Computed values

Calculations on Zr₄Fe₄Ge₇ (I4/mmm) with r²SCAN yield a net magnetic moment μ of 0.00 μB/atom.
With HSE, we obtain for CsSrFe3O6 (P21) a net magnetic moment μ of 0.00 μB/atom.
With r²SCAN, we obtain for Sr4Ti4O11 (Amm2) (remark: the magnetic order is undecided) a net magnetic moment μ of 0.10 μB/atom.
Calculations on Mn₂FeS₃ (I4̄m2) with r²SCAN yield a net magnetic moment μ of 0.00 μB/atom.
Calculations on LiGeTe₂ (P2/m) with r²SCAN+rVV10 yield a net magnetic moment μ of 0.00 μB/atom.
With r²SCAN+rVV10, we obtain for Re₂RuZn₂P₃ (Pm) (remark: the magnetic order is undecided) a net magnetic moment μ of 0.05 μB/atom.
With r²SCAN, we obtain for Zr₅Pb₃O (P6₃/mcm) a net magnetic moment μ of 0.00 μB/atom.
With r²SCAN+rVV10, we obtain for Si2O3I2 (Ccc2) a net magnetic moment μ of 0.00 μB/atom.
Calculations on Si₂B₁₁P (Cmc2₁) with r²SCAN yield a net magnetic moment μ of 0.00 μB/atom.
With r²SCAN, we obtain for Nb₃Te (Pm3̄n) a net magnetic moment μ of 0.00 μB/atom.
With HSEsol, we obtain for Bi₂Cu₄Te₃Se₂ (R3̄m) a net magnetic moment μ of 0.00 μB/atom.
Calculations on TiMn₃RuP₄ (P2₁/m) with r²SCAN+rVV10 yield a net magnetic moment μ of 0.39 μB/atom.
With r²SCAN+rVV10, we obtain for Si₃BN₅ (R3̄) a net magnetic moment μ of 0.00 μB/atom.
With r²SCAN, we obtain for TlCu₃Ti₂Te₅ (Cmcm) (remark: the magnetic order is undecided) a net magnetic moment μ of 0.18 μB/atom.
Calculations on Na₄NbO₅ (P1̄) with r²SCAN (remark: the magnetic order is undecided) yield a net magnetic moment μ of 0.10 μB/atom.
Calculations on Cs2SrTe2 (Ibam) with r²SCAN yield a net magnetic moment μ of 0.00 μB/atom.